{"formula": "NbW3S6Te2", "sg": "Cm", "case": "neutral S vacancy (site 2 of 6), 24-atom cell", "xc": "LDA", "density of states within about 0.4 eV of the Fermi energy [states/eV per atom]": 0.352}
{"formula": "Zr2VSe6", "case": "Sb substituting for Se in a sheet, 1 in 24", "xc": "HSE06", "density of states within about 0.4 eV of the Fermi energy [states/eV per atom]": 0.052, "electron spin polarization in an energy window around EF [%]": 43.54, "total spin magnetic moment of the cell [μB]": 7, "largest local spin magnetic moment μ_spin [μB]": 1.835}